Fe4CoSn2 (R-3m)
functional: PBEsol+DMFT
largest long-lived d-shell local moment in the paramagnetic state: 2.257 μ_B
instantaneous d-shell moment (maximum over sites): 2.557 μ_B

Ba₂BiSb₃Se₈ (Cm, #8)
functional: MS-PBEl
remark: doubtful: it includes the strain energy of another functional's geometry
enthalpy of formation: -0.73 eV atom⁻¹

Co₂B (I4/mcm, #140), at 7.5 GPa
functional: HSE06
theoretical bandgap: 0.00 eV
measured: Co2B (I4/mcm) at ambient pressure: band gap = 0 eV (a metal, no gap)

eta-AuSn₄ (Ccce, #68), +2% uniaxial strain along [010]
functional: LDA
density of states within about 0.2 eV of the Fermi energy: 0.426 states/eV per atom